DFT results

We ran DFT (r2SCAN) on BeAg2SiS4 in Pc and found that its enthalpy of formation is -0.7 eV/atom.
We ran r²SCAN+rVV10 on a (001) slab of Ge3TeS2 in C2/m and found that its surface formation energy is 0.1 J/m².
We ran r²SCAN+rVV10 on Cu3AsTe4 in I-42m and found that its compression modulus is 60 GPa.
When Mg2BaF6 in P4/mmm is calculated with r²SCAN, harmonic, the r2SCAN wavenumber of the lowest Γ-point optical phonon (negative when imaginary) is 120 1/cm, the highest zone-centre mode frequency from r²SCAN, neglecting LO–TO splitting is 644 1/cm, the lowest r2SCAN vibrational frequency among modes that double the unit cell (negative for an imaginary mode) is 31 1/cm, the r2SCAN most negative phonon frequency (0 if no imaginary modes) is 0 1/cm, the r²SCAN maximum phonon frequency ω_max is 702 1/cm and the centre of gravity of the r²SCAN vibrational density of states is 269 1/cm.
We ran r²SCAN with spin-orbit coupling on Sr7GeTa32O88 in P312 and found that its r2SCAN spin splitting at the valence band maximum is 1 meV, its CBM spin splitting (r2SCAN) is 129 meV, its linear spin-splitting coefficient at the conduction band minimum (r2SCAN) is 0.46 eV Å, its proportion of Rashba-type spin texture at the CB edge calculated with r²SCAN is 5 % and its proportion of conduction band edge spin polarization along one axis, r2SCAN meta-GGA is 100 %.
We ran hybrid DFT (HSE06) on Rb2TeO3 (rubidium tellurite) in C2/m and found that its net magnetic moment μ is 0.0 μ_B/atom.
We ran a calculation of effective masses (r²SCAN on HSE06's structure, without spin-orbit coupling) on Pt2BaS3 in P41212 and found that its separation ΔE between the top valence band and the next lower band at the hole band edge is 0.14 eV.
We ran DFT (r2SCAN) on lead dissolved at low concentration in GaCo3Zr2 in P63/mmc and found that its E_sol(Pb) is 0.81 eV, its enthalpy of solution of Pb at saturation is 1.17 eV and its Pb impurity relaxation volume Ω_rel is 11.1 Å³.
We ran DFT (r2SCAN) on Ba24FeSn7O40 in C2 (remark: the magnetic order is undecided) and found that its net magnetic moment μ is 0.1 μ_B/atom.
When RuIn8Mg6LiF40 in P-1 is calculated with DFT (r2SCAN) (remark: the magnetic order is undecided), the max. atomic moment is 0.64 Bohr magnetons, the magnetisation μ_0M is 0.02 T and the energetic preference for ferromagnetism over the lowest-lying alternative ordering is 0.0 meV per magnetic atom.
We ran r²SCAN+U on Ba3Mo2O9 in R-3c and found that its compression modulus is 77 GPa.
When a (10-12) slab of Nb5N6 in P63/mcm is calculated with DFT (r2SCAN), the E_ad (intact CH4, r2SCAN) is -0.20 eV.
We ran DD-r²SCANH with spin-orbit coupling on Be3ZnTe4 in R3m and found that its DD-r2SCANH minimum direct gap minus fundamental gap is 0.87 eV.
When a (001) slab of Co5B2P in I4/mcm is calculated with RPBE (remark: relaxed again to a c axis 7% longer than its try's), the DFT (RPBE) adsorption energy for N* is -0.45 eV.
When SnSc2Te4 in R-3m (elements: metals) is calculated with DFT (r2SCAN), the formation energy of the most stable exchange antisite pair is 0.20 eV.
When Mn4CuLi23Cl32 in C2/m is calculated with r²SCAN+U, the calculated bandgap is 3.0 eV.